Within mBEEF, the (11-20) face of rhombohedral Y2SnN (yttrium tin nitride) (#166) (thickness t = 3.5 Å) (remark: doubtful: it includes the strain energy of another functional's geometry) is found to have a surface energy of 0.8 J/m2.
Within SCAN+rVV10, the (001) face of orthorhombic LaFeSi2 (lanthanum iron silicide) (#63) (thickness t = 10.0 Å) (remark: doubtful: it includes the strain energy of another functional's geometry) is found to have a surface energy of 1.6 J/m2.
Within BLYP, the (11-20) face of rhombohedral Nb2AuC (niobium gold carbide) (#160) (thickness t = 6.2 Å) (remark: doubtful: it includes the strain energy of another functional's geometry) is found to have a surface energy of 1.8 J/m2.
The (100) surface of TaNbNi (Fddd) (3.8 Å film) was studied in DFT-r2SCAN, where its surface energy equals 2.7 J/m2.
Within r²SCAN-L, the (100) surface of CaIrGa3 (I4mm) (8.4 Å film) (remark: doubtful: it includes the strain energy of another functional's geometry) is found to have a surface energy of 0.9 J/m2.
The (100) face of orthorhombic Ni-Al compound Ni5Al3 (#55) (thickness t = 7.4 Å) was studied in r²SCAN-L (remark: doubtful: it includes the strain energy of another functional's geometry), where its surface energy equals 2.2 J/m2.
The (110) surface of RhPtGe (F-43m) (10.1 Å film) was studied in PET-OMat-S (machine-learned potential), where its surface energy equals 1.5 J/m2.
The (100) face of α-Na2O4U (thickness t = 14.2 Å) was studied in PBEsol+U+D3(BJ), where its surface energy equals 0.9 J/m2.
Within DFT-PBEsol, the (100) face of tetragonal Zr-Au-Ag compound Zr2AuAg (#139) (thickness t = 6.3 Å) is found to have a surface energy of 1.6 J/m2.
The (010) surface of Rb2SrSn2Se4 (C2/m) (4.2 Å film) was studied in r²SCAN+D3(BJ)-ATM (remark: doubtful: it includes the strain energy of another functional's geometry), where its surface energy equals 0.3 J/m2.
Within DFT-PBEsol, the (010) face of orthorhombic As3Ga5PSb (#44) (thickness t = 6.1 Å) is found to have a surface energy of 0.7 J/m2.
Within DFT-HSE06, the (110) face of tetragonal Ba-La compound BaLa3 (#123) (thickness t = 13.1 Å) (remark: doubtful: it includes the strain energy of another functional's geometry) is found to have a surface energy of 0.5 J/m2.
Within DFT-HSE06, the (010) face of orthorhombic Rh-Cu-Zn compound Rh3CuZn2 (#65) (thickness t = 18.9 Å) (remark: doubtful: it includes the strain energy of another functional's geometry) is found to have a surface energy of 1.7 J/m2.
The (110) surface of Ti4FeRh (P4/mmm) (4.2 Å film) was studied in vdW-DF2 (remark: doubtful: it includes the strain energy of another functional's geometry), where its surface energy equals 1.7 J/m2.
Within DFT-r2SCAN, the (010) surface of SrPtCuAl5 (Imm2) (18.2 Å film) is found to have a surface energy of 1.3 J/m2.
Within LAK, the (010) face of monoclinic LaP2Sb (#8) (thickness t = 4.0 Å) (remark: doubtful: it includes the strain energy of another functional's geometry) is found to have a surface energy of 0.5 J/m2.